Calculated properties

Task: estimate the DFT-HSE06 result for a Si dangling bond (backed by three Si, a model of the Pb1 centre) near the interface of nitrided-SiO₂/Si(001) (0.6 Å into the Si from interface 2) (remark: one site in one model).
Answer: net spin moment (charge state -1) 0.00 μB, length of the Si atom's shortest bond, to Si (charge state -1) 2.344 Å and intrinsic atomic orbital (IAO) charge of the Si atom (charge state -1) -0.37 e

Q: What does DFT-HSE06 give for O vacancy in the vicinity of the a-InGa₃Zn₂O₈/a-HfO₂ interface (5.0 Å into the amorphous InGa3Zn2O8 from interface 1, at a site bonded to 2 Ga + 1 Zn) (remark: one site in one model)?
A: The net spin moment (charge state +2) is 0.00 μB and the shortest distance across the vacancy, Ga-Zn (charge state +2) is 4.28 Å.

Q: What does DFT-HSE06 give for interstitial H near the interface of SiO2 on the polar faces of 4H-SiC (1.2 Å into the amorphous SiO2 from interface 1, the Si face, (0001), of 4H-SiC against SiO2, bonded to 1 C at charge +2, bonded to 1 Si at charge -1) (remark: one site in one model)?
A: The net spin moment (charge state -1) is 0.00 μB, the length of the H atom's shortest bond, to Si (charge state -1) is 1.485 Å and the intrinsic atomic orbital (IAO) charge of the H atom (charge state -1) is -0.12 e.

Q: What does DFT-HSE06 give for Sn on In's site with added H near the interface of amorphous Al2O3 on amorphous In3GaZn2O8 (2.4 Å into the amorphous In3GaZn2O8 from interface 1) (remark: one site in one model)?
A: The net spin moment (charge state +2) is 0.00 μB.

Task: estimate the DFT-HSE06 result for near-interfacial O_i defect in an a-Al₂O₃/a-InGaZnO₄ stack (3.9 Å into the amorphous InGaZnO4 from interface 1, bonded to 1 Ga + 2 O at charge +2, bonded to 1 Ga + 2 In at charge -2) (remark: one site in one model; its depth differs with its charge).
Answer: net spin moment (charge state +1) 1 μB, length of the O atom's shortest bond, to O (charge state +1) 1.296 Å, intrinsic atomic orbital (IAO) charge of the O atom (charge state +1) -0.20 e and largest Hirshfeld spin of one atom, on O (charge state +1) 0.47 μB

Task: estimate the DFT-HSE06 result for V_O–2F complex near the interface of a-HfO₂ on a-In₂O₃ (2.4 Å into the amorphous In2O3 from interface 1) (remark: one site in one model).
Answer: net spin moment (charge state 0) 0.00 μB

Task: estimate the DFT-HSE06 result for an adatom of W on free-standing monolayer 2H-WTe2 (remark: the same atoms are lower as another defect; may be a broken-symmetry spin state; such sites, shapes and spins missed their lab check).
Answer: net spin moment (charge -1) 5 μB

Task: estimate the DFT-HSE06 result for an adatom of Na on free-standing monolayer 2H-WSe2 (remark: such sites, shapes and spins missed their lab check).
Answer: net spin moment (charge +1) 0.0 μB, distance from the Na atom to its nearest neighbour, Se (charge +1) 2.94 Å, height of the Na atom above the sheet's outer atomic plane (charge +1) 2.23 Å, Bader charge of the Na atom (charge +1) 0.91 e, net spin moment (charge 0) 1 μB and distance from the Na atom to its nearest neighbour, Se (charge 0) 2.91 Å

Task: estimate the DFT-HSE06 result for interstitial H near the interface of SiO2 on the polar faces of GaN (2.2 Å into the GaN from interface 2, the N face, (000-1), of GaN against SiO2, bonded to 1 N at charge +1, bonded to 3 Ga at charge -1) (remark: one site in one model).
Answer: net spin moment (charge state 0) 1 μB, length of the H atom's shortest bond, to Ga (charge state 0) 1.948 Å, intrinsic atomic orbital (IAO) charge of the H atom (charge state 0) 0.05 e and largest Hirshfeld spin of one atom, on H (charge state 0) 0.33 μB

Task: estimate the DFT-HSE06 result for V_O with added N near the a-HfO₂/a-In₃GaZn₂O₈ interface (0.5 Å into the amorphous In3GaZn2O8 from interface 1) (remark: one site in one model).
Answer: net spin moment (charge state -1) 0.00 μB, length of the N atom's shortest bond, to Ga (charge state -1) 1.833 Å and intrinsic atomic orbital (IAO) charge of the N atom (charge state -1) -1.12 e

Task: estimate the rev-vdW-DF2 on r2SCAN+rVV10 geometries result for one helium atom on free-standing single-layer hexagonal BN containing a single nitrogen vacancy (the relaxed defect's two sides differ, and one is called the upper, in its physisorption well on the upper side).
Answer: net spin moment 1 μB

Task: estimate the DFT-HSE06 result for free-standing TiS₃ monolayer with Hf at the Ti site (remark: such sites, shapes and spins missed their lab check).
Answer: net spin moment (charge 0) 0.0 μB, distance from the Hf atom to its nearest neighbour, S (charge 0) 2.54 Å and Bader charge of the Hf atom (charge 0) 2.20 e

Q: What does DFT-HSE06 give for near-interface N vacancy in Si₄O₅N₂/Si(001) (3.4 Å into the amorphous Si4O5N2 from interface 1, at a site bonded to 3 Si) (remark: one site in one model)?
A: The net spin moment (charge state -1) is 0.00 μB and the shortest distance across the vacancy, Si-Si (charge state -1) is 2.27 Å.

Task: estimate the DFT-HSE06 result for an In dangling bond (backed by two As and one O) with Si in place of the In near the interface of HfO2 on In-terminated InAs(001) (0.2 Å into the InAs from interface 1, the upper cation-terminated (001) face of InAs against HfO2) (remark: one site in one model; its depth differs with its charge).
Answer: net spin moment (charge state +2) 0.00 μB, length of the Si atom's shortest bond, to O (charge state +2) 1.596 Å and intrinsic atomic orbital (IAO) charge of the Si atom (charge state +2) 0.96 e

Task: estimate the rev-vdW-DF2 on r2SCAN+rVV10 geometries result for one oxygen atom on free-standing single-layer hexagonal BN containing a single boron vacancy (at the transition state for passing through) (remark: a lower path may be missing).
Answer: net spin moment 1 μB

Q: What does RPBE-D3(0) on r2SCAN+rVV10 geometries give for one O2 molecule on free-standing monolayer 1H-MoS2 with one S vacancy in the upper face (in its physisorption well on the upper side) (remark: the molecule can also react with the sheet)?
A: The net spin moment is 2 μB.